Simulation summary

wurtzite ZnO in P63mc, Mo on Zn's site, charge +2, spin 1, about C3v symmetry, nucleus: Zn with 4 O at 1.96 to 2.03 Å, 3.45 Å from the atom with the most spin, mean of 3 alike by DD-PBE0 on HSE06 geometries (remark: the isotropic part lacks core polarization) -> isotropic hyperfine coupling constant of ⁶⁷Zn 4.60 MHz, ⁶⁷Zn anisotropic hyperfine constant b (A∥ = a + 2b) 0.26 MHz
α-alumina in R3̄c, F substitutional on O neighboring a Zn substitutional on Al, charge +1, spin 1/2, about C1 symmetry, nucleus: Zn with 4 O at 1.88 to 2.17 Å, part of the defect, 2.4 Å from the atom with the most spin by r²SCAN on HSE06 geometries (remark: the isotropic part lacks core polarization) -> isotropic hyperfine coupling constant of ⁶⁷Zn -23.5 MHz, ⁶⁷Zn anisotropic hyperfine constant b (A∥ = a + 2b) -6.17 MHz
monoclinic InGaZnO₄ (IGZO) in P2/m, Zn-on-Ga antisite neighboring an O vacancy, Ga and Zn ordered in rows, charge 0, spin 1/2, on the O site with 2 Ga and 2 Zn at a mean 1.99 Å, about Cs symmetry, nucleus: Zn with 4 O at 1.97 to 2.21 Å, with the most spin, mean of 2 alike by HSE06 (remark: this charge is never the stable one; the isotropic part lacks core polarization) -> isotropic hyperfine coupling constant of ⁶⁷Zn 179 MHz, ⁶⁷Zn anisotropic hyperfine constant b (A∥ = a + 2b) 6.60 MHz